Simulation summary

## β-Ga2O3 (C2/m) containing Si_Ga defects at 9.5×10²⁰ cm⁻³ (2.5% of all Ga sites), periodic array of neutral dopants, site beside 4 O, at the undoped r2SCAN lattice, no spin-orbit coupling
TASK on r2SCAN geometries results
remark: the same calculation in HSE06 missed its lab check
Drude optical mass parallel to a for the undoped host bands rigidly filled with the same number of conduction electrons: 0.456 m₀
optical (conductivity) effective mass of electrons in the b direction (undoped host, RBA, same carrier density): 0.433 m₀
m*_opt ⊥ ab (rigid-band model of the undoped host at the same electron density): 0.427 m₀

## β-Ga2O3 (C2/m) with substitutional Hf_Ga at a concentration of 3.2×10²¹ cm⁻³ (8.33% of Ga sites), periodic array of neutral dopants, site beside 6 O, at the undoped r2SCAN lattice, no spin-orbit coupling
HSE06 on r2SCAN geometries results
remark: this method missed its lab check
Drude optical mass parallel to a for the undoped host bands rigidly filled with the same number of conduction electrons: 0.591 m₀
optical (conductivity) effective mass of electrons in the b direction (undoped host, RBA, same carrier density): 0.556 m₀
m*_opt ⊥ ab (rigid-band model of the undoped host at the same electron density): 0.546 m₀

## β-Ga2O3 (C2/m) containing Sn_Ga defects at 6.3×10²⁰ cm⁻³ (1.67% of all Ga sites), periodic array of neutral dopants, site beside 6 O, at the undoped r2SCAN lattice, site symmetry m, no spin-orbit coupling
TASK on r2SCAN geometries results
remark: the same calculation in HSE06 missed its lab check
Drude optical mass parallel to a for the undoped host bands rigidly filled with the same number of conduction electrons: 0.421 m₀
optical (conductivity) effective mass of electrons in the b direction (undoped host, RBA, same carrier density): 0.403 m₀
m*_opt ⊥ ab (rigid-band model of the undoped host at the same electron density): 0.396 m₀

## β-Ga2O3 (C2/m) containing Ce_Ga defects at 9.5×10²⁰ cm⁻³ (2.5% of all Ga sites), periodic array of neutral dopants, site beside 6 O, at the undoped r2SCAN lattice, no spin-orbit coupling
TASK on r2SCAN geometries results
remark: the same calculation in HSE06 missed its lab check; dopant states pin the Fermi level, so the carrier count is an estimate
Drude optical mass parallel to a for the undoped host bands rigidly filled with the same number of conduction electrons: 0.367 m₀
optical (conductivity) effective mass of electrons in the b direction (undoped host, RBA, same carrier density): 0.356 m₀
m*_opt ⊥ ab (rigid-band model of the undoped host at the same electron density): 0.347 m₀